formula & symmetry & case & theory & remark & result \\
\hline
O-site vacancy in 1:5 In:Ga amorphous oxide (cation atomic ratio) & - & 180-atom sample no. 5, Fermi level at the conduction band minimum, against ½O2 & HISS & a learned potential made the glass; not checked against measurements; corrected for the glass's own relaxation & formation energy of the energetically most favourable site, charge +2 3.92 eV; formation energy of the energetically most favourable site, charge 0 2.82 eV \\
gas-phase dissociative electron attachment e⁻ + W(vinyl)F5 → WF5⁻ + C2H3 & - & - & ωB97M-V//ωB97X-D3(BJ) & not checked against measurements & 0 K thermochemical threshold energy -0.06 eV \\
clean Co(0001) surface & - & reaction Hf(NMe2)4 → C8H23HfN4* + H* (by C-H scission; Hf(NMe2)4 = tetrakis(dimethylamido)hafnium) at a full inhibitor layer of (dimethylamino)trimethylsilane (bound by SiMe3(NMe2) → SiC5H14N* + ½ H2; 2.0 per nm²), 1.47 nm² cell & r2SCAN+rVV10 & not checked against measurements; the inhibitors move aside, over an unknown barrier & energy of the adsorbed products relative to the separated reactants -0.32 eV \\
clean Ru(0001) surface & - & reaction [C6H15O3Si]* + Ru(chd)(CO)3 → [C6H15O3Si]Ru(chd)(CO)2* + CO (Ru(chd)(CO)3 = tricarbonyl(1,3-cyclohexadiene)ruthenium) at a full inhibitor layer of trimethoxy(propyl)silane (bound by Si(nPr)(OMe)3 → SiC6H15O3* + ½ H2; 1.9 per nm²), 1.57 nm² cell & optB88-vdW//r2SCAN+rVV10 & not checked against measurements & saddle-point energy relative to the isolated reactants 1.10 eV; activation barrier from the adsorbed state 1.94 eV; energy of the adsorbed products relative to the separated reactants 0.86 eV; reaction energy between isolated reactants and isolated products 1.10 eV \\
clean Cu(111) surface & - & reaction Ta(NMe2)5 → C10H29N5Ta* + H* (by C-H scission; Ta(NMe2)5 = pentakis(dimethylamido)tantalum) at a full inhibitor layer of acetylacetone (enol) (bound by Hacac → C5H7O2* + ½ H2; 2.7 per nm²), less one molecule per cell,, 1.48 nm² cell, gas at 10 Pa & transition-state theory on optB88-vdW//r2SCAN+rVV10 & not checked against measurements; an unconfirmed saddle; the inhibitors move aside, over an unknown barrier; with estimated vibrations & Arrhenius activation energy referenced to the adsorbed state at 250 °C 0.48 eV; log10(k/s⁻¹) from the adsorbed state at 250 °C 9.5; base-10 logarithm of the reactive sticking coefficient, 250 °C -0.2 \\
wurtzite GaN with Sb on 33.3% of the cation sites & - & stress-free, one quasi-random Ga32Sb16N48 cell & HSE & this method missed its lab check & calculated energy gap (counting any defect levels) 1.15 eV \\
aqueous-phase reaction between HF and SiH(SiH$_3$)$_2$(SiH$_2$OH) forming SiH$_2$F(OH) and SiH$_2$(SiH$_3$)$_2$ & - & undissociated molecules at 1 mol/L in pure water, no explicit solvent & DLPNO-CCSD(T)/CBS//B3LYP-D4 plus ωB97M-V/SMD solvation & checked against only a few measurements; the continuum hydrates HF too weakly & ΔG at 25 °C -138.9 kJ mol⁻¹ \\
dried amorphous SiO2, with strained, exposed Si and 1.4 free OH per nm² & - & reaction O-H* + HfCl4 → O-HfCl3* + HCl (first ligand exchange), 1.45 nm² cell & RPBE//r2SCAN+rVV10 & not checked against measurements; one patch of a glass that a learned potential made & pre-reaction adsorption energy, negative when bound 0.16 eV; energy of the separated products relative to the separated reactants 0.26 eV; ΔE$_{rxn}$ from the separated reactants to the adsorbed products, prior to desorption 0.31 eV; desorption energy E$_{des}$ (gaseous product) -0.06 eV \\
monoclinic Ga$_2$O$_3$ & - & point defect V$_{\mathrm{O}}$, on the O site with 3 Ga neighbours at a mean 1.91 Å, net spin 0 μB at charge +2 and 1 μB at charge +1, in a metastable form at charge +2 & r²SCAN & one charge is never the lowest (negative U); from an extrapolated curve; such values missed their lab check & lattice relaxation energy in charge state +1, starting from the relaxed structure of charge state +2 2.12 eV \\
gas-phase SiH$_2$Cl$_2$ activation by Ru(dmbd)(CO)$_2$ to form the oxidative addition product Ru(SiH$_2$Cl)(dmbd)Cl(CO)$_2$ & - & dmbd: 2,3-dimethylbutadiene & r2SCAN-D4//ωB97X-D3(BJ) & the same calculation in ωB97M-V missed its lab check on transition metals' reaction enthalpies & enthalpy of reaction at 298 K -59.4 kJ mol⁻¹ \\
amorphous In-Ga-Zn oxide (In:Ga:Zn = 4:2:3) & - & Zn atom (bonded to 5 O; to 4 O without the defect; 3.96 Å from the defect) at an O vacancy holding one H (charge +1; as H on metal; the missing O was bonded to 1 In, 1 Ga and 1 Zn; nearest metals Ga at 1.9 Å, Zn at 2.3 Å, In at 2.6 Å, Zn at 3.0 Å and In at 3.5 Å) & HSE06 on r2SCAN geometries & such values missed their lab check; a learned potential made the glass & ⁶⁷Zn quadrupole coupling constant (C_Q) 19.1 MHz \\
gas-phase reaction Si(CH3)3(NHSi(CH3)3) + B(OH)(OSiH3)2 → Si(CH3)3(OB(OSiH3)2) + Si(CH3)3(NH2) & - & second reactant: a molecular model of boron's hydroxyl; surface modeled: silica & PW6B95-D3(BJ)//ωB97X-D3(BJ) & not checked against measurements & enthalpy barrier at 298 K with respect to the free reactants on the singlet potential energy surface 70.5 kJ mol⁻¹ \\
threefold-coordinated Si atom with one dangling bond and three Si neighbours, near the interface between HfO$_2$ and Si(001) & - & 0.7 Å into the Si from interface 2, the lower (001) face of Si against HfO2 & r²SCAN & one site in one model; the same calculation in HSE06 failed its lab check & U_eff = E(q+1) + E(q−1) − 2E(q) at q = 0 0.27 eV \\
gas-phase dissociative ionization e⁻ + GeCl2(OMe) → GeCl2 + OCH3⁺ (rearranged) + 2 e⁻ & - & - & r2SCAN-D4//ωB97X-D3(BJ) & not checked against measurements & 0 K thermochemical threshold energy 9.14 eV \\
TaSi2 & P6222 & Ti on Si's site & r²SCAN & not checked against measurements & ΔE$_f$ relative to the most stable Ti site (Ta-rich limit set by E$_f$ = 0 for a native defect) 0.00 eV; ΔE$_f$ relative to the most stable Ti site (Si-rich limit set by E$_f$ = 0 for a native defect) 5.48 eV; formation energy relative to the most stable Ti site, at the midpoint of the chemical potential range 2.36 eV \\
isolated neutral Ag–Sb diatomic system & - & lowest electronic state found, relative to the separate atoms & scalar-relativistic r2SCAN & not checked against measurements & interaction potential at an internuclear distance of 1.4 Å 46.31 eV; interaction potential at an internuclear distance of 1.5 Å 29.29 eV; interaction potential at an internuclear distance of 1.6 Å 18.27 eV; interaction potential at an internuclear distance of 1.8 Å 6.394 eV; interaction potential at an internuclear distance of 2 Å 1.300 eV; interaction potential at an internuclear distance of 2.2 Å -0.817 eV \\
the gas-phase dissociative electron attachment e⁻ + SiH2F(NsBu2) → SiH2F + NsBu2⁻ & - & - & B2GP-PLYP-D3(BJ)//ωB97X-D3(BJ) & not checked against measurements & 0 K thermochemical threshold energy 3.33 eV \\
ZnS & F$\bar{4}$3m & coherent (111) twin boundary, a rotation twin, under 3% compressive strain along the plane's normal, counting the work against that constant stress & LDA on r2SCAN geometries & - & electron potential-energy step across the fault, towards the cation face 0.006 eV \\
m-phase HfO$_2$ (P21/c) containing lutetium at 6.25% and niobium at 6.25% of all cations & - & stress-free, one quasi-random Hf28Lu2Nb2O64 cell & r²SCAN & not checked against measurements & calculated energy gap (counting any defect levels) 3.43 eV \\
MeOH adsorbed on bare monoclinic HfO2(001) & - & coverage 0.95 per nm², intact & r2SCAN+rVV10 & the surface is metastable, as it has a lower form; at best metastable, as a reacted form is lower in r2SCAN+rVV10 & shortest interfacial O-Hf bond, adsorbate O to substrate Hf 2.31 Å; shortest O-H···O hydrogen bond length, from the adsorbate's H to the acceptor 1.62 Å; largest change in O–H bond distance upon adsorption 0.057 Å; largest change in C–O bond distance upon adsorption 0.031 Å; largest change in C–H bond distance upon adsorption -0.006 Å \\
W vacancy in a stack of monoclinic HfO2(010) between W(110) electrodes with 5.6 more O per nm² & - & in the electrode's outer plane at interface 1, at a site bonded to 1 O + 10 W, 9.4×10¹³ per cm² & r²SCAN & one site in one model; not checked against measurements & formation energy at the electrode's Fermi level (against bcc W) 1.46 eV \\
aqueous cleavage of the Si-C bond of Si(OH)3-CH2SiH3 (a cluster model of SiC or SiCO) by F⁻ with NH4⁺ & - & 3 further explicit waters, etchant at 1 mol/L, its parts already together, associative path & PBE0-D3(BJ)/SMD//B3LYP-D4 & this method missed its lab check; the change with temperature is unreliable & log10 of the Eyring rate constant per bond (s⁻¹) at 80 °C and 1 M preassociated etchant -8.6 \\
diamond cubic Si & Fd-3m & interstitial Zn, charge +1, spin 1/2, about Td symmetry, nucleus: Si with 4 Si at 2.36 Å, 7.08 Å from the atom with the most spin, mean of 4 alike & HSE & probably depends on the cell's size; the isotropic part lacks core polarization & isotropic HFCC of ²⁹Si -2.48 MHz; ²⁹Si anisotropic HFCC A$_{aniso}$ (A∥ = A$_{iso}$ + 2A_aniso) 0.01 MHz \\
Ge dangling bond, two Ge and one Si backbonds, near the SiO$_2$/Si$_{0.25}$Ge$_{0.75}$(001) interface with relaxed Si$_{0.25}$Ge$_{0.75}$ & - & 0.5 Å into the Si0.25Ge0.75 from interface 2, total charge +1, reaction: Ge-H + H on an anion → bare Ge + H2 & HISS + transition-state theory with a kT/h prefactor & one path at one site in one model; the same calculation in HSE06 missed its lab check & log10 of the zero-point-energy-corrected forward reaction frequency in Hz (s⁻¹) at 125 °C 4.9; log10 of the zero-point-energy-corrected forward reaction frequency in Hz (s⁻¹) at 400 °C 8.4; base-10 logarithm of the reverse rate constant (s⁻¹) including zero-point energy at 125 °C 7.1; base-10 logarithm of the reverse rate constant (s⁻¹) including zero-point energy at 400 °C 9.7 \\